| formula | space group | system | theory | result |
|---|---|---|---|---|
| CuScY | #107 | with the lattice vectors of YScAg | r2SCAN meta-GGA | density of states within about 0.2 eV of the Fermi level 1.024 states/eV per atom; mean Fermi velocity 2.314 10⁵ m/s; largest spin moment on one atom 0.000 μB; Drude plasma energy (mean over directions) 2.779 eV; Drude plasma energy (in the basal plane) 2.909 eV; resistivity times mean free path, ρλ (mean over directions) 19.89 10⁻¹⁶ Ω m² |
| PbGe3 | #160 | - | HISS | density of states within about 0.2 eV of the Fermi level 0.048 states/eV per atom |
| orthorhombic NiGe | #62 | +1.6% (010) biaxial strain, out-of-plane dimension fixed | HSE06 hybrid DFT | density of states within about 0.2 eV of the Fermi level 0.201 states/eV per atom; energy relative to the unstrained cell 6.742 meV/atom; mean in-plane stress, positive in tension 4.863 GPa |
| Pt2Nb | #191 | under an applied pressure of 12 GPa | vdW-DF-cx | density of states within about 0.2 eV of the Fermi level 1.150 states/eV per atom; mean Fermi velocity 4.372 10⁵ m/s |
| NbTa2HfC4 | #123 | - | HSEsol | density of states within about 0.2 eV of the Fermi level 0.268 states/eV per atom |
| Nb5TaC3 | #146 | - | rSCAN | density of states within about 0.2 eV of the Fermi level 0.279 states/eV per atom |
| ZnHf2N | #166 | +2.4% isotropic strain within the (0001) plane | MS-B86bl | density of states within about 0.2 eV of the Fermi level 0.372 states/eV per atom; mean Fermi velocity 4.688 10⁵ m/s; energy relative to the unstrained cell 14.56 meV/atom; mean in-plane stress, positive in tension 6.568 GPa |
| BaPt3Ag2 | P6/mmm | on the lattice of BaPt3Cu2 | DFT-LDA | density of states within about 0.2 eV of the Fermi level 0.505 states/eV per atom |